First-principles data

Within r2SCAN molecular dynamics, the Hf knock-on in HfO2 (monoclinic baddeleyite (P2₁/c), a < b < c, β = 99°, 7-fold coordinated by O, 192-atom supercell at 0 K) (remark: this method missed its lab check in oxides; may be too low, as it leaves out directions in which no threshold was found) is found to have a mean TDE for producing a Frenkel pair of any atom, not only the struck one, over 4 random directions of 46.0 eV.